Computed values

complex of SiCl(CH2CH3)3 with Zn(C2H5)Cl formed when SiCl2(CH2CH3)2 and Zn(C2H5)2 exchange ligands in the gas phase, singlet | ωB97X-D3(BJ) | Zn-Cl internuclear distance for the bond formed in going from reactants to products: 2.14 Å | Mayer bond order of the Zn–Cl bond formed in the reaction: 0.92
product complex of the gas-phase ligand exchange ZnCl2 + Al(N(CH3)2)3 → Zn(N(CH3)2)Cl + Al(N(CH3)2)2Cl, singlet | ωB97X-D3(BJ) | distance between the Zn and Cl atoms whose bond is broken in the reaction: 4.49 Å | Mayer bond order (MBO) of the Zn–Cl bond cleaved during the reaction: 0.00 | distance between the Al and N atoms whose bond is broken in the reaction: 1.93 Å | Mayer bond order (MBO) of the Al–N bond cleaved during the reaction: 0.63 | Zn-N internuclear distance for the bond formed in going from reactants to products: 2.02 Å | Mayer bond order of the Zn–N bond formed in the reaction: 0.57